First-principles data

Q: What does r2SCAN with HSE06 band edges give for interstitial H in MgZnO2 in Pmc21?
A: The transition level above valence band (+1/-1) is 3.63 eV and the transition level below conduction band (+1/-1) is 0.23 eV.

Task: estimate the HSE result for F on O's site in MoO3-II in P21/m (site 2e at 0.6 0.25 0.18).
Answer: transition level above valence band (+1/0) 2.37 eV, transition level below conduction band (+1/0) 1.18 eV, transition level above valence band (0/-1) 2.90 eV and transition level below conduction band (0/-1) 0.64 eV